Calculated properties

r2SCAN+rVV10, averaged at 300 K run on Sc4O4Se3 (Amm2) finished: average hole effective mass = 0.49 m0